DFT results

Q: What does r2SCAN give for Yb4Sb2S (I-42d)?
A: The volume is 26.8 Å³/atom.

Task: estimate the r2SCAN result for KNi3Bi5 (P6/mmm).
Answer: volume 26.9 Å³/atom